| Compound | Space group | System | Method | Remark | Result |
|---|---|---|---|---|---|
| Cd3Hg2S3Se2 | R3m | I substituting for S (next to 4 Cd), 1 in 12 | PBE | - | substitution energy 0.59 eV |
| InGaAl2P4 | P3m1 | neutral Ga vacancy (V_Ga), 32 atoms per supercell | PBEsol | doubtful: the moment doesn't fit the electron count, so bands are partly filled on this k-mesh | calculated widest gap near the Fermi level 1.051 eV; calculated gap between filled and empty levels 0.000 eV |
| ZrNbP | Pnma | (001) surface plane, thickness t = 16.5 Å | PBEsol | - | work function 4.01 eV |
| Sc3InN4 | I4/mmm | (100) surface plane, thickness t = 9.0 Å | AM05 | doubtful: it includes the strain energy of another functional's geometry | surface energy 1.17 J/m² |